First-principles data

Q: What does r2SCAN give for V(Si)⁰ (site 1 of 3) in Si3CGe2 (space group Cm) (36-atom simulation cell)?
A: The density of states within about 0.4 eV of the Fermi level is 0.172 states/eV per atom.

Task: estimate the LAK result for V(Nb)⁰ in Ti3Nb2Al2 (space group R-3m) (28-atom simulation cell).
Answer: density of states within about 0.4 eV of the Fermi level 0.884 states/eV per atom

Q: What does r2SCAN give for V(Ga)⁰ (next to 6 Cu) in Hf2NiCu3Ga2 (space group P3m1) (32-atom simulation cell)?
A: The density of states within about 0.4 eV of the Fermi level is 0.454 states/eV per atom.

Q: What does r2SCAN give for Fe(Mn)⁰ in MnFeAl2 (space group I-4m2) (36-atom simulation cell)?
A: The density of states within about 0.4 eV of the Fermi level is 0.474 states/eV per atom, the spin polarisation near the Fermi level is -54.93 %, the net spin moment of the cell is 47.27 μB and the largest spin moment on one atom is 3.211 μB.

Q: What does PBEsol give for Yb5Cu2Cd (space group I4/mcm) (remark: doubtful: the average over energy may be far from the value at the Fermi level itself, and can even change the other way)?
A: The density of states within about 0.4 eV of the Fermi level is 6.043 states/eV per atom.

Task: estimate the r2SCAN result for Th3P4-type Np3As4.
Answer: density of states within about 0.4 eV of the Fermi level 0.811 states/eV per atom, spin polarisation near the Fermi level 70.21 % and largest spin moment on one atom 3.244 μB
Experimentally, it has an ordered moment of 1.7 μB (for Np, 0 K, Mössbauer spectroscopy).

Q: What does HSE06 give for Zn(Pt) (6-fold site) in La3Pt4Ga4 (space group C2/m) (1/12 substitution)?
A: The density of states within about 0.4 eV of the Fermi level is 0.406 states/eV per atom.

Q: What does HISS give for Ba4Pd3 (space group I-43d)?
A: The density of states within about 0.4 eV of the Fermi level is 0.485 states/eV per atom.

Q: What does r²SCAN+SOC give for GeSiC3 (space group Imm2) (remark: doubtful: the average over energy may be far from the value at the Fermi level itself, and can even change the other way)?
A: The density of states within about 0.4 eV of the Fermi level is 0.081 states/eV per atom.

Q: What does WC give for Mg3LaAl8 (space group P3m1)?
A: The density of states within about 0.4 eV of the Fermi level is 0.424 states/eV per atom.

Task: estimate the r2SCAN result for Fe(Cr) (site 2 of 4) in Ta3Cr8Ga (space group P3m1) (1/24 substitution).
Answer: density of states within about 0.4 eV of the Fermi level 0.734 states/eV per atom

Task: estimate the LDA result for LaCu3Ge2 (space group P6_3/mmc).
Answer: density of states within about 0.4 eV of the Fermi level 0.378 states/eV per atom

Task: estimate the HISS result for La(i)⁰ in La4Cu3S4O4 (space group Fmm2) (30-atom simulation cell).
Answer: density of states within about 0.4 eV of the Fermi level 0.092 states/eV per atom

Q: What does HSE06 give for a vanadium-on-Ta substitution in Ta2Ni3Zn (space group P6_3/mmc) (1/12 substitution)?
A: The density of states within about 0.4 eV of the Fermi level is 0.529 states/eV per atom, the spin polarisation near the Fermi level is 5.89 %, the net spin moment of the cell is 23.05 μB and the largest spin moment on one atom is 2.329 μB.

Q: What does TASK give for MnRuFeAl (space group R3m)?
A: The density of states within about 0.4 eV of the Fermi level is 0.743 states/eV per atom, the spin polarisation near the Fermi level is -42.53 % and the largest spin moment on one atom is 3.745 μB.

Task: estimate the r²SCAN+SOC result for Ga(B) in MgRh2PtB (space group P4/mmm) (1/8 substitution).
Answer: density of states within about 0.4 eV of the Fermi level 0.623 states/eV per atom

Task: estimate the PBEsol result for Hg(Al) in Zn7Al (space group Fm-3m) (1/4 substitution).
Answer: density of states within about 0.4 eV of the Fermi level 0.319 states/eV per atom

Task: estimate the PBEsol result for SrRuIrO6 (space group P312).
Answer: density of states within about 0.4 eV of the Fermi level 0.581 states/eV per atom, spin polarisation near the Fermi level 13.02 % and largest spin moment on one atom 0.668 μB

Q: What does r2SCAN give for V(Ti)⁰ (site 4 of 4) in HfTi4C2N3 (space group R3m) (40-atom simulation cell)?
A: The density of states within about 0.4 eV of the Fermi level is 0.274 states/eV per atom.

Task: estimate the HSE06 result for As(P) (9-fold site) in CrNiP (space group P-62m) (1/9 substitution).
Answer: density of states within about 0.4 eV of the Fermi level 0.175 states/eV per atom, spin polarisation near the Fermi level 25.95 %, net spin moment of the cell 27.76 μB and largest spin moment on one atom 3.371 μB

Q: What does r2SCAN give for As(In)⁰ in Sr2InAs2 (space group Cc) (30-atom simulation cell)?
A: The density of states within about 0.4 eV of the Fermi level is 0.145 states/eV per atom.

Task: estimate the r²SCAN+SOC result for BaRh2Zn (space group R-3m).
Answer: density of states within about 0.4 eV of the Fermi level 0.681 states/eV per atom

Task: estimate the HSE06 result for La2Au3ZnGa4 (space group P-4m2).
Answer: density of states within about 0.4 eV of the Fermi level 0.365 states/eV per atom

Q: What does GFN1-xTB (tight binding) give for Ca(Ti) in NiAs-type TiSe (1/18 substitution)?
A: The density of states within about 0.4 eV of the Fermi level is 3.676 states/eV per atom.

Q: What does r²SCAN+rVV10 give for In3Se4 (space group R-3m)?
A: The density of states within about 0.4 eV of the Fermi level is 0.170 states/eV per atom.

Q: What does r²SCAN+rVV10 give for V(Pd)⁰ (site 1 of 3) in Fe2Pd5Au (space group Pbam) (32-atom simulation cell)?
A: The density of states within about 0.4 eV of the Fermi level is 0.691 states/eV per atom, the spin polarisation near the Fermi level is -55.49 %, the net spin moment of the cell is 33.92 μB and the largest spin moment on one atom is 3.598 μB.

Task: estimate the MGGAC result for a neutral B interstitial in PtAgBi2O6 (space group R3) (30-atom cell).
Answer: density of states within about 0.4 eV of the Fermi level 0.008 states/eV per atom

Task: estimate the HSE06 result for Sn(Mn) in L12 Mn3Ge (space group Pm-3m) (1/24 substitution).
Answer: density of states within about 0.4 eV of the Fermi level 0.524 states/eV per atom, spin polarisation near the Fermi level -54.11 % and largest spin moment on one atom 4.042 μB

Task: estimate the TM result for Cu6NbO8 (space group Fm-3m).
Answer: density of states within about 0.4 eV of the Fermi level 0.553 states/eV per atom

Task: estimate the SOGGA result for B2 TiRu (space group Pm-3m).
Answer: density of states within about 0.4 eV of the Fermi level 0.280 states/eV per atom

Q: What does HSEsol give for Sb(Zr)⁰ (5-fold site) in Zr5Sb3 (space group P6_3/mcm) (48-atom simulation cell)?
A: The density of states within about 0.4 eV of the Fermi level is 0.548 states/eV per atom.

Task: estimate the HSE06 result for Sn(As) in LaAuAs (space group P6_3/mmc) (1/8 substitution).
Answer: density of states within about 0.4 eV of the Fermi level 0.531 states/eV per atom